DFT results

| Formula | Symmetry | Case | Method | Remark | Result |
|---|---|---|---|---|---|
| zinc-blende Ge0.5Si0.5 | No. 216 | substitutional fluorine on the germanium site, under the most favorable growth conditions for the defect | r2SCAN with HSE06 band edges | - | formation energy (EF = Eg/2) 3.92 eV |
| Ta3TiB4(100) surface | No. 25 | outermost layer Ta2B2, subsurface TiTaB2 and, on the other side, outermost layer TiTaB2, subsurface Ta2B2 | r²SCAN | - | γ_avg 3.51 J m⁻²; average of the principal surface stresses (mean of both faces, tension positive) 3.6 N/m |
| LaSr3P3(110) surface | No. 198 | outermost layer P, subsurface Sr2P, from the bulk band edges | HSE06 | - | ionization energy 3.8 eV |
| wurtzite gallium nitride | No. 186 | complex of substitutional beryllium on the gallium site and substitutional fluorine on the nitrogen site | r²SCAN | - | transition level (+/-) above Ev 2.47 eV |
| ordered Hf0.125Ti0.875N(110) surface | No. 225 | outermost layer a half layer of Ti4N4, subsurface HfTi3N4 | r²SCAN | - | shift of the outer N atoms toward the vacuum, relative to the slab midplane -0.16 Å; shift of the outer Ti atoms toward the vacuum, relative to the slab midplane -0.26 Å |
| ZnBeGe2As4 | No. 82 | substitutional thulium on the zinc site, under the most favorable growth conditions for the defect | r2SCAN with HSE06 band edges | further charges may be stable | E_form at the VBM (q = +1) 2.13 eV; E_form at the VBM (q = -1) 4.80 eV |
| Na2BaMgP2O8(01-12) surface | No. 147 | outermost layer O, subsurface NaO | r²SCAN | - | shift of the outer O atoms toward the vacuum, relative to the slab midplane -0.32 Å |
| hexagonal lanthanum oxide | - | complex of substitutional hafnium on the lanthanum site and hydrogen at an interstitial site | HSE06 | shallow levels aren't counted | highest stable charge state 2 e |
| zinc-blende boron nitride | - | Zr_i migration, net charge +4 | HSE06 | In r2SCAN a form with the displaced host atom further from the guest, or the host further rearranged, lies up to 0.6 eV below the lowest compact form | 3D migration barrier 3.87 eV |
| Zn2Si2SbAs3 | No. 5 | arsenic-site vacancy, Wyckoff site 4c, atomic coordinates 0.25, 0.27, 0.74 | r2SCAN with HSE06 band edges | further charges may be stable | unpaired electron count at charge +1 0.00; unpaired electron count at charge -1 0.00; unpaired electron count at charge -2 1 |
| SrCaNF | R3m | Nd on Ca's site | r2SCAN with HSE06 band edges | - | full width at half maximum of the emission band at room temperature for hole capture at charge 0 0.53 eV |
| YAM (YAM) | - | aluminum self-interstitial, under the most favorable growth conditions for the defect | r2SCAN with HSE06 band edges | further charges may be stable | formation energy (EF = Eg/2) -1.76 eV |
| MgEr2Se4 spinel | - | selenium-site vacancy | HSE06 | further charges may be stable; 4f levels left out | transition level (2+/0) above Ev 1.99 eV; transition level (2+/0) below Ec 0.19 eV |
| NdBi2O4I | P4/mmm | Zr on Nd's site, in the growth that favours it most | r2SCAN with HSE06 band edges | further charges may be stable | E_form at the VBM (q = +1) -1.09 eV; E_form at the VBM (q = 0) 0.94 eV |
| gaspéite (nickel carbonate) | - | (10-10) slab, outermost layer O, subsurface NiCO | r2SCAN+U | - | atom-projected moment m of the Ni atoms closest to the surface 1.65 Bohr magnetons |
| pyroxmangite (manganese metasilicate) | - | (100) slab, outermost layer O (out of MnO3), subsurface Mn (out of MnO), O (out of MnO), MnO2 (out of MnO3) and Si | r2SCAN+U | - | surface energy 1.0 J m⁻² |